Calculated properties

crystal, space group, functional, magnetic moment [μB per atom]
rhombohedral lead carbonate (PbCO3), R-3c, r2SCAN, 0.00
Mn4NiPt3, P4/mmm, PBE, 0.00
cubic NiCoMnSb, F-43m, r2SCAN, 1.51
hexagonal BiAgEu, P63/mmc, r2SCAN, 2.33